Crystal	Symmetry	Functional	Calculated electronic band gap [eV]
CaBi2O4	Fd-3m	hybrid DFT (HSE06)	2.72
monoclinic SnPbSSe	Pm	GLLB-SC	1.47